Formula  Symmetry  Case  Theory  Remark  Einstein frequency along the stiffest axis (all other atoms fixed) [1/cm]  Einstein wavenumber along the intermediate principal axis (all other atoms fixed) [1/cm]  Lowest principal Einstein frequency of the atom with the rest of the lattice held fixed [1/cm]
cubic boron arsenide  F-43m  Hᵢ–Si_As complex, charge 0, Cs symmetry, atom: the defect's Si, with 1 H and 3 B as neighbours  r²SCAN  -  467  465  382
gallium phosphide  -  Hᵢ–N_P complex, charge 0, C3v symmetry, atom: the defect's N, with 1 H and 3 Ga as neighbours  r²SCAN  -  829  499  498
C  Fd-3m  Ge on C's site next to interstitial C, charge -1, Cs symmetry, atom: the defect's C, with 3 C as neighbours  r²SCAN  the defect has a further local mode, which wasn't calculated  1475  1306  571
bixbyite yttrium oxide  -  Hf_Y–Al_Y complex, charge 0, C1 symmetry, atom: the defect's Al, with 4 O as neighbours  r²SCAN  -  490  457  372
hexagonal lanthanum oxide  -  Oᵢ–Hᵢ complex, charge +1, at a 6-fold site of O, C1 symmetry, atom: the defect's O, with 1 O and 4 La as neighbours  r²SCAN  -  663  377  285
4H-silicon carbide  P6₃mc  Mg_Si–C_Si complex, 4H polytype, charge +1, Cs symmetry, atom: the defect's C, with 3 C as neighbours  r²SCAN  the ground state's spin is unsure  978  802  614
zinc-blende ZnSe  F-43m  N on Se's site next to a vacancy of Se, charge +1, Cs symmetry, atom: the defect's N, with 4 Zn as neighbours  r²SCAN  the structure may be metastable in r2SCAN  581  533  482
zinc-blende GaAs  F-43m  Be on Ga's site next to Sn on Ga's site, charge 0, Cs symmetry, atom: the defect's Be, with 4 As as neighbours  r²SCAN  -  465  461  444
aluminum nitride  -  Nᵢ–Si_Al complex, charge 0, Cs symmetry, atom: the defect's N, with 1 N, 1 Si and 3 Al as neighbours  r²SCAN  -  1030  671  327
monoclinic hafnium oxide  -  Sc_Hf–C_O complex, charge +1, at a 3-fold site of O, C1 symmetry, atom: the defect's C, with 1 O, 1 Sc and 2 Hf as neighbours  r²SCAN  the ground state's spin is unsure  990  439  406
m-zirconia  -  Si_Zr–N_O complex, charge +2, at a 3-fold site of O, C1 symmetry, atom: the defect's Si, with 4 O and 1 N as neighbours  r²SCAN  -  581  541  536
zircon-type ZrSiO₄  -  P_Si–N_O complex, charge 0, Cs symmetry, atom: the defect's P, with 1 N and 3 O as neighbours  r²SCAN  -  779  681  635
gallium nitride  -  Si_Ga–Mn_Ga complex, charge 0, Cs symmetry, atom: the defect's Si, with 4 N as neighbours  r²SCAN  -  562  536  522